Simulation summary

When a Cl atom (bonded to Zr) of intact adsorbed ZrCl4 on clean (001) face of HfO$_{2}$ in the monoclinic phase (0.95 nm⁻² coverage) is calculated with HSE06 ΔSCF on r²SCAN+rVV10 geometries (remark: not checked against measurements; the surface is metastable, as it has a lower form; partly dissociated, with a bond stretched by over 18%; a bond of the surface opens), the Cl 2p3/2 core-level shift (CLS) from the line of Cl bound to Zr in gas-phase ZrCl$_{4}$ is -2.30 eV.